Calculated properties

Calculations on thermal ALD of MoSi2 on Mo/Si-terminated tetragonal MoSi2(110) from MoBr4, then Si2H6 (doses: 10 Pa for 2 s then 100 Pa for 10 s, with 5 s purges) with a mean-field microkinetic model on r2SCAN+rVV10//rev-vdW-DF2 (worse than guessing on published processes) (remark: this model missed its lab check; growth from the precursor alone may be false; near this end, the outcome rests on a by-product's vapour pressure, which is very unsure) yield a low-temperature edge of the ALD window for temperatures scanned from 50 to 400 °C of 400 °C and a maximum ALD window temperature in a 50–400 °C scan of 400 °C.
Calculations on nickel thermal ALD on the Ni(111) surface by alternating NiCl2 and N2H4 pulses (doses: 10 Pa for 2 s then 100 Pa for 10 s, with 5 s purges) with a mean-field microkinetic model on RPBE//rev-vdW-DF2 (worse than guessing on published processes) (remark: this model missed its lab check; growth may be false or begin too cold, as the functionals may put it too far downhill; saturation is unsure, as dense layers rebuild the surface) yield a low-temperature edge of the ALD window for temperatures scanned from 50 to 400 °C of 300 °C and a maximum ALD window temperature in a 50–400 °C scan of 400 °C.
With a mean-field microkinetic model on rev-vdW-DF2 (worse than guessing on published processes), we obtain for molybdenum thermal ALD on the Mo(321) surface by alternating MoOCl4 and Al(CH3)3 pulses (doses: 10 Pa for 2 s then 100 Pa for 10 s, with 5 s purges) (remark: this model missed its lab check; the window may not be saturated; every site acts as a step edge in the model; saturation is unsure, as dense layers rebuild the surface; rests on which adsorbates are assumed to crowd each other; the precursor may go on decomposing, so the real window may end far lower; the film may be impure; by-products leave only because the model's crowding weakens their binding) a low-temperature edge of the ALD window for temperatures scanned from 50 to 400 °C of 325 °C.